First-principles data

•As(Ga2As) dangling bond near the Al₂O₃/GaAs(001) interface with As termination, 1.6 Å into the GaAs from interface 2, the lower As-terminated (001) face of GaAs against Al2O3, total charge 0, reaction: among the atoms of As-H + HF, a step that breaks As-H, As-H, Ga-As and Al-F and forms As-As, As-H, Ga-H, Al-F, O-Al and Al-F by r2SCAN (remark: one path at one site in one model; an end point may not be fully relaxed; not checked against measurements) -> product-state energy referenced to the isolated neutral passivated defect and gaseous HF -1.30 eV
•Ge≡Ge3 defect near the HfO₂/Ge(001) interface, 0.7 Å into the Ge from interface 2, the lower (001) face of Ge against HfO2, total charge 0, reaction: Ge-H + HF → Ge-F + H2 by r2SCAN (remark: one path at one site in one model; an end point may not be fully relaxed; not checked against measurements) -> product-state energy referenced to the isolated neutral passivated defect and gaseous HF -0.53 eV, asymptotic reaction energy (separated reactants to separated products) -0.56 eV